Calculated properties

HSE06 predicts that oxygen interstitial at the NiSi(100)/Si(111) interface (at a coverage of 1.3 × 10¹⁴ atoms cm⁻²) (remark: another sort of site lies lower; an idealized interface; the same calculation in r2SCAN failed its lab check) has an n-type SBH of 0.46 eV and a hole Schottky barrier height of 0.69 eV.